LiO6Si2V (space group C2/c), Vac_O (q = 0) defect
functional: r²SCAN+U
vacancy-induced change in total magnetic moment: 0.00 μB

AgAlCd2Te4 (space group I-42m), O_i defect
functional: r²SCAN+rVV10, against HSE06's band edges
acceptor level position above E_v: 1.28 eV
min(E_T − E_V, E_C − E_T) for the deepest defect level: 0.55 eV

Pd5ZnSe (space group P4/mmm)
functional: r2SCAN
net magnetic moment μ: 0.00 μB/atom

IrNi4 (space group I4/m)
functional: r2SCAN
net magnetic moment μ: 0.76 μB/atom

Zr5Hg3 (space group I4/mcm), (211) surface
functional: r2SCAN
work function: 3.99 eV

N6Ta5 (space group P6_3/mcm)
functional: r2SCAN
G: 178 GPa
elastic modulus (E): 449 GPa

L11 PdPt (space group R-3m), (02-21) surface
functional: r2SCAN
surface formation energy: 1.82 J/m2

AsSe3Tl3 (space group R3m)
functional: DD-r²SCANH with spin-orbit coupling
smallest vertical gap relative to the band gap E_g, both from DD-r2SCANH: 0.00 eV

AsMgPSn (space group I2_12_12_1), Al_i defect
functional: the study of a defect (r²SCAN+rVV10, against HSE06's band edges)
E_form (mid-gap Fermi level, growth conditions favoring the defect): 2.89 eV
interstitial formation energy at mid-gap (elemental reference): 1.63 eV

MgNd2Ni2 (space group P4/mbm)
functional: r2SCAN
mass density: 6.59 g/cm³
formation energy ΔE_cp relative to the most competing phases: 13 meV per atom
DOS(E_F): 0.69 per eV per atom

ScTi2Sn (space group Cmcm)
functional: PBEsol
compression modulus: 95 GPa

NaCu2O2 (space group Pnma)
functional: r2SCAN
mass density: 5.11 g/cm³
formation energy ΔE_cp relative to the most competing phases: -31 meV per atom
cohesive energy (E_coh): 3.91 eV per atom

Au5InK3 (space group Imma)
functional: r2SCAN
net magnetic moment μ: 0.00 μB/atom

InScSe2 (space group R-3m)
functional: HSEsol
cell volume per atom: 24.6 Å³/atom

Ni3O4 (space group Cmmm), (201) facet, slab: large
functional: RPBE
*H2O adsorption energy ΔE from RPBE: -0.36 eV
*NH3 adsorption energy ΔE from RPBE: -0.65 eV
ΔE_H2O* − ΔE_NH3* calculated with RPBE: 0.293 eV

ZrBeSi (space group P63/mmc)
functional: r2SCAN
G: 123 GPa
elastic modulus (E): 288 GPa

BCuSSe (space group I2_12_12_1), (101) facet
functional: r2SCAN
surface formation energy: 0.48 J/m2

Al2Te6Zn3 (space group C2), (20-1) facet
functional: r2SCAN
valence band maximum below the vacuum level: 5.36 eV

Bi2O6Se (space group C2/c)
functional: r2SCAN
STH level depth: 0.91 eV
E_ST (hole): 0.29 eV

Cd4SeTe3 (space group Pmm2), V_Te (q = 0) defect
functional: r²SCAN+rVV10
vacancy-induced change in total magnetic moment: 0.00 μB

DyNbO4 (space group C2/c)
functional: r2SCAN
E_f: -3.48 eV per atom

Li2Mn4N3 (space group P2_1/c), (100) facet
functional: RPBE
RPBE adsorption energy of H: -0.01 eV
*OH adsorption energy ΔE from RPBE: -0.62 eV
energy of adsorption of H minus that of OH using the Hammer–Hansen–Nørskov revised PBE (RPBE) functional: 0.61 eV

O2PbSc2 (space group I4/mmm)
functional: r²SCAN+rVV10
mass density: 6.35 g/cm³
formation energy ΔE_cp relative to the most competing phases: 36 meV per atom
cohesive energy (E_coh): 6.16 eV per atom
DOS(E_F): 0.18 per eV per atom

CaWO4 (space group I41/a)
functional: r²SCAN+U
G: 38 GPa
elastic modulus (E): 99 GPa
measured: shear modulus = 37.18 GPa (tetragonal, 295 K, Hill average of single-crystal elastic constants), Young's modulus = 96 GPa

InSbO4 (space group P2/c)
functional: r2SCAN
theoretical band gap: 1.89 eV

C16PtTa8Ti7 (space group P-1), (013) facet
functional: r2SCAN
surface formation energy: 1.54 J/m2

O6PbTi2 (space group Pbcn)
functional: HSE06
theoretical E_g^dir: 3.52 eV
mass density: 6.62 g/cm³
formation energy ΔE_cp relative to the most competing phases: 35 meV per atom

GeO5Ra3 (space group I4/mcm)
functional: r²SCAN, averaged at 300 K, over all directions
avg. m_h*: 1.24 m_e

Al2SeSn (space group I-42d)
functional: r²SCAN, averaged at 300 K, over all directions
avg. m_h*: 1.11 m_e

Ti2V4O9 (space group P-3c1), element: V
functional: r²SCAN+U+V
average Hubbard interaction ⟨U⟩ by the linear-response (LR) method at the r2SCAN level: 6.23 eV
average intersite interaction V with the ligands from r2SCAN linear-response theory: 1.21 eV

AsSe2Te (space group P1)
functional: HSE06
theoretical E_g^dir: 1.08 eV
theoretical band gap including spin-orbit coupling: 0.93 eV

triclinic CuWO4 (space group P-1)
functional: r²SCAN+U+rVV10
theoretical E_g^dir: 2.17 eV